Computed values

compound	symmetry	functional	result
NH4InI4	I41/a	r2SCAN+rVV10	cell volume per atom 26.5 Å3/atom
V4Cr3Ni	No. 47	r2SCAN meta-GGA	plasma energy 4.32 eV; Fermi velocity vF (rms) 3.71 ×10⁵ m/s; product of electrical resistivity ρ and carrier mean free path λ 11.0 ×10⁻¹⁶ Ω m²; lowest Drude plasma frequency 3.91 eV; plasma frequency along the direction where it is highest 4.88 eV; product of resistivity and electron mean free path along the most favourable axis 8.08 ×10⁻¹⁶ Ω m²
antifluorite Li2S	No. 225	r2SCAN meta-GGA	density-of-states mass of conduction electrons 0.86 mₑ; effective DOS Nc (T = 300 K) 2e+19 per cm³; ΔE to next CB 3.72 eV; effective mass of a hole (m*h) 1.2 mₑ; m*_DOS,h 3.8 mₑ; effective DOS Nv (T = 300 K) 1.9e+20 per cm³
In3Sb5O12	No. 217	r2SCAN meta-GGA	shortest Sb–O bond length 1.99 Å; shortest In–O bond length 2.16 Å